Calculated properties

Calculations on rhombohedral CsYCd3S5 (cesium yttrium cadmium sulfide) (No. 160) with r²SCAN yield a net magnetic moment of 0.0 μB per atom.
Calculations on orthorhombic Br4Gd3LaO4 (No. 38) with r2SCAN+D3 yield a formation energy of -3.2 eV per atom.
Calculations on tetragonal Li2VCoAs2 (lithium vanadium cobalt arsenide) (No. 115) (double counting: fixed, kelvin: 600) with PBEsol+DMFT at 600 K with a fixed double counting, paramagnetic yield a paramagnet's gap by DMFT of 0.0 eV, a mass enhancement by DMFT of 1.7, an electronic heat capacity coefficient γ by DMFT, per formula unit of 19.6 mJ/(mol K²), a paramagnet's largest lasting local moment along one axis by DMFT of 0.7 μB and a largest instantaneous local moment along one axis by DMFT of 1.98 μB.
Calculations on rhombohedral LiPbBr3 (lithium lead bromide) (No. 161) with r²SCAN yield a calculated least direct gap of 3.92 eV.